Simulation summary

Formula; Case; Theory; Remark; ²⁷Al isotropic hyperfine coupling constant [MHz]; ²⁷Al anisotropic hyperfine constant b (A∥ = a + 2b) [MHz]
theta-Al₂O₃; F_O-F_O complex, charge -1, spin 1/2, on the O site with 3 Al at a mean 1.83 Å and the O site with 3 Al at a mean 1.79 Å, about C1 symmetry, nucleus: Al with 3 O at 1.79 to 1.85 Å and 1 Al at 2.46 Å, 2.46 Å from the atom with the most spin; HSE06 hybrid DFT; the isotropic part lacks core polarization; 266; 20.2
AlN; Vac_N-Si_Al complex, charge -1, spin 1/2, about Cs symmetry, nucleus: Al with 3 N at 2.00 to 2.01 Å, with the most spin; r2SCAN on HSE06 geometries; the isotropic part lacks core polarization; 86.9; 11.9